DFT results

3C-SiC in F-43m, Bi on Si's site, charge +1 / PBEsol (partly with r²SCAN force constants) + T-matrix (remark: not checked against measurements; the defect's scattering is probably a little low; a charged defect's resonance can depend on the cell's size; from a small supercell, whose images affect the defect strongly) / lowest phonon scattering resonance frequency (sharp or broad) from phase-shift analysis 3.4 THz